Simulation summary

PET-OMat-S (machine-learned potential) run on Co₂Pt₅Ni₃(100) [No. 12], slab thickness = 12.2 Å finished: surface energy σ = 2.35 J/m^2
HSE06 run on Hf₄SiP [No. 124], Zr incorporated on the Hf sublattice, substitution level 1/16 finished: energy of substitution = -0.14 eV